Computed values

Crystal & System & Method & Remark & Thermodynamic energy threshold E$_{thr}$ at 0 K [eV] \\
\hline
loss of Cl⁻ from MoCl$_{5}$(AsH$_{3}$) on gas-phase electron attachment to leave neutral MoCl$_{4}$(AsH$_{3}$) & - & r2SCAN-D4//ωB97X-D3(BJ) & not checked against measurements & -1.57 \\
gas-phase EI fragmentation pathway ClO$_{3}$F + e⁻ → ClO$_{2}$F + O⁺ + 2e⁻ & - & r2SCAN-D4//ωB97X-D3(BJ) & not checked against measurements & 16.01 \\
gas-phase dissociative ionization e⁻ + SnMe(NMe2)2 → Sn(NMe2)2 + CH3⁺ + 2 e⁻ & - & B2GP-PLYP-D3(BJ)//ωB97X-D3(BJ) & not checked against measurements & 10.60 \\
gas-phase ion-pair process e⁻ + In(OAc)$_{3}$ → In(OAc)$_{2}$⁺ + OAc⁻ + e⁻ & - & PBE0-D3(BJ)//ωB97X-D3(BJ) & not checked against measurements & 7.77 \\
loss of Cl⁻ from SiCl$_{2}$Br on gas-phase electron attachment to leave neutral SiClBr & - & ωB97M-V//ωB97X-D3(BJ) & not checked against measurements & -0.85 \\
the gas-phase dissociative electron attachment e⁻ + BCl2(acac) → BCl(acac) + Cl⁻ & acac: acetylacetonato & B2GP-PLYP-D3(BJ)//ωB97X-D3(BJ) & not checked against measurements & -0.17 \\
gas-phase dissociative ionization e⁻ + GeCl3(OEt) → GeCl2(OEt)⁺ + Cl + 2 e⁻ & - & ωB97M-V//ωB97X-D3(BJ) & not checked against measurements & 11.79 \\
loss of F⁻ from IrH$_{2}$F$_{2}$ on gas-phase electron attachment to leave neutral IrH$_{2}$F & - & r2SCAN-D4//ωB97X-D3(BJ) & not checked against measurements & 1.09 \\
production of PF$_{3}$⁻ plus Ir(PF$_{3}$)$_{2}$ by dissociative attachment of a free electron to vapor-phase Ir(PF$_{3}$)$_{3}$ & - & r2SCAN-D4//ωB97X-D3(BJ) & not checked against measurements & 2.24 \\
the gas-phase dissociative electron attachment e⁻ + ZnMe(OH) → Zn(OH) + CH3⁻ & - & CCSD(T)//ωB97X-D3(BJ) & not checked against measurements & 3.28 \\
loss of Cl⁻ from TaCl$_{4}$(OSiH$_{3}$) on gas-phase electron attachment to leave neutral TaCl$_{3}$(OSiH$_{3}$) & - & ωB97M-V//ωB97X-D3(BJ) & not checked against measurements & 0.19 \\
the gas-phase dissociative ionization e⁻ + AlH2(iPr) → AlH(iPr) + H⁺ + 2 e⁻ & - & CCSD(T)//ωB97X-D3(BJ) & not checked against measurements & 17.18 \\
gas-phase dissociative ionization e⁻ + AlCl(OMe) → Al(OMe) + Cl⁺ + 2 e⁻ & - & r2SCAN-D4//ωB97X-D3(BJ) & not checked against measurements & 16.29 \\
e + TiF$_{4}$(CO) → CO + TiF$_{4}$+ + 2e (dissociative ionization, gas phase) & - & r2SCAN-D4//ωB97X-D3(BJ) & not checked against measurements & 14.46 \\
the gas-phase ion-pair formation e⁻ + Pd(PMe3) → Pd⁻ + PMe3⁺ + e⁻ & - & r2SCAN-D4//ωB97X-D3(BJ) & not checked against measurements & 9.21 \\
gas-phase dissociative ionization e⁻ + RhMe3 → RhMe2⁺ + CH3 + 2 e⁻ & - & r2SCAN-D4//ωB97X-D3(BJ) & not checked against measurements; a ground state's spin is unsure & 10.28 \\
gas-phase dissociative electron attachment e⁻ + SiMe(vinyl) → SiMe + C2H3⁻ & - & r2SCAN-D4//ωB97X-D3(BJ) & not checked against measurements & 2.92 \\
electron-induced ion-pair dissociation of gaseous InO$_{2}$ into O⁻ and a weakly bound InO⁺ complex & - & CCSD(T)//ωB97X-D3(BJ) & not checked against measurements & 9.89 \\
e + (CF$_{3}$)$_{2}$CO → CF$_{3}$ + CF$_{3}$CO+ + 2e (dissociative ionization, gas phase) & parent molecule: hexafluoroacetone & PBE0-D3(BJ)//ωB97X-D3(BJ) & - & 12.05 \\
gas-phase dissociative ionization e⁻ + Et2O → OEt⁺ (rearranged) + C2H5 + 2 e⁻ & parent molecule: diethyl ether & B2GP-PLYP-D3(BJ)//ωB97X-D3(BJ) & this method's mean absolute error is over its lab check's limit & 9.79 \\
gas-phase dissociative ionization e⁻ + La(iPr-fmd)2 → La(iPr-fmd) + iPr-fmd⁺ (rearranged) + 2 e⁻ & iPr-fmd: N,N'-diisopropylformamidinato & B2GP-PLYP-D3(BJ)//ωB97X-D3(BJ) & not checked against measurements; a ground state's spin is unsure & 10.42 \\
dissociative attachment process e + RuCl2(CO)4 → Cl⁻ + RuCl(CO)4 in the gas phase & - & ωB97M-V//ωB97X-D3(BJ) & not checked against measurements & -0.39 \\
gas-phase dissociative ionization e⁻ + Hguan → (CH3)2NC(NH)NCH(CH3)2⁺ (rearranged) + iPr + 2 e⁻ & parent molecule: N,N'-diisopropyl-N'',N''-dimethylguanidine & r2SCAN-D4//ωB97X-D3(BJ) & - & 8.50 \\
gas-phase dissociative electron attachment e⁻ + SiCl(OMe)2 → Si(OMe)2 + Cl⁻ & - & CCSD(T)//ωB97X-D3(BJ) & not checked against measurements & -0.85 \\